Calculated properties

formula; system; method; result
Si(111) with every top Si atom bearing a single F; etch step (*Si)3Si• + NF3(g) → (*Si)3SiF + NF2(g) (the dangling bond taking F from NF3), periodic surface cell, 1.15 nm² in area; r2SCAN+rVV10; product-state length of the new Si-F bond 1.60 angstrom
silanol-terminated alpha-cristobalite SiO2 (101) surface, 4.9 OH nm⁻², all single silanols; "etch step (*NH)3SiF + HF(g) + NH3(g) → (*NH)2SiF2 + *NH2 + NH3(g) (HF breaking the Si-N back bond, with NH3 as the proton's relay; NH in place of three of the site's O neighbours), periodic surface cell, 1.63 nm² in area"; r2SCAN+rVV10; "product-state length of the new Si-F bond 1.59 angstrom; product-state length of the new N-H bond 1.01 angstrom"